CH3CHCH2* → CH2CHCH2* + H* on Ru(0001) / optB88-vdW//rev-vdW-DF2 (remark: not checked against measurements) / ΔE_rxn (species adsorbed separately): -0.25 eV